Computed values

Rb₂Na₄O₃ (space group R3̄m, No. 166) by r2SCAN+rVV10 -> magnetic moment 0.00 μB per atom